{"formula": "Ru2TaIn", "sg": "Fm-3m", "xc": "r2SCAN", "total magnetic moment per atom [μB per atom]": 0.00}
{"formula": "Lu8Sc7In4HfN20", "sg": "R3m", "case": "H interstitial (H(i))", "xc": "r2SCAN", "E_b of one added H atom [eV]": -1.24, "partial atomic volume of a single added H atom [Å^3]": 2.9, "change in total cell magnetisation on addition of one hydrogen atom [Bohr magnetons]": 0.00}
{"formula": "ZrHg2", "sg": "P4/mmm", "xc": "r2SCAN", "D_calc [g/cc]": 10.16, "E_compound − E_competing phases [meV atom⁻¹]": 203, "E_coh [eV atom⁻¹]": 2.16, "total density of states (TDOS) at E_F [per eV per atom]": 0.80}
{"formula": "Ta2NiRhBe2", "sg": "Cmcm", "case": "(100)-oriented surface, no spin", "xc": "r2SCAN", "surface formation energy [J/m2]": 2.68}